Compound & Space group & Case & Functional & Remark & Net spin moment of the cell [μB] & Largest spin moment on one atom [μB] \\
\hline
Sr2LaRuO6 & R-3 & neutral Sr vacancy defect (Vac_Sr), supercell of 30 atoms & r2SCAN meta-GGA & not the ground state & 7 & 1.461 \\